Simulation summary

- Bi2MoO6 (Aea2, no. 41): DFT-HSE06 ΔEf -1.54 eV per atom
- Ta6NbW3 (P21/m): DFT-r2SCAN G 69 GPa, tensile modulus 187 GPa
- CoNi8 (I4/mmm): r2SCAN+rVV10 magnetic moment 0.87 μB per atom
- Ag2HgSiTeS3 (Cm, no. 8): a fit to the RPA's screening (on r2SCAN's bands) inverse screening length 1.25 Å⁻¹
- Hf3Te2 (I4/mmm): r2SCAN+rVV10 magnetic moment 0.00 μB per atom
- AgAlTeS (Cc, no. 9), neutral Ag-site vacancy: r2SCAN+rVV10 ΔM_tot per vacancy 0.00 Bohr magnetons
- Hf5Co2Sb2 (Cmcm, no. 63), without spin polarization: DFT-r2SCAN cell volume per atom 19.8 Å³ per atom
- Ti(CO3)2 (Pa-3): r2SCAN+rVV10 cell volume per atom 11.6 Å³ per atom
- D022 titanium trialuminide (I4/mmm, no. 139): a learned potential, quasi-harmonic to first order, on a structure that the potential relaxed and DFT didn't αL (directional avg., 300 K, ML potential) 11.5 ×10⁻⁶ K⁻¹, mean linear thermal expansion coefficient from 300 to 1000 K predicted by a machine-learning potential 12.6 ×10⁻⁶ K⁻¹, MLIP-predicted mode-averaged Gruneisen parameter at room temperature 1.59, MLIP-predicted isochoric thermal pressure coefficient at room temperature 3.67 MPa/K, αa(300 K) from a machine-learned interatomic potential 11.0 ×10⁻⁶ K⁻¹, αb (300 K, MLIP) 11.0 ×10⁻⁶ K⁻¹ [measured: linear thermal expansion coefficient = 10.65 10⁻⁶/K (293 to 1143 K), linear thermal expansion coefficient = 13.5 10⁻⁶/K]
- LaCuO3 (R-3c): DFT-r2SCAN largest local moment 0.71 Bohr magnetons, μ0M 0.00 T, lowest energy among non-FM spin configurations, referenced to FM -90 meV per magnetic atom
- MgBe2Se3 (Cc, no. 9): DFT-r2SCAN ΔEf -1.07 eV per atom
- (01-13) Li3GdAs2 surface (P-3m1, no. 164): DFT-r2SCAN surface energy γ 0.77 J m-2